First-principles data

KV2AsO8 [C2/m]; r2SCAN; r2SCAN band gap before spin-orbit correction 2.87 eV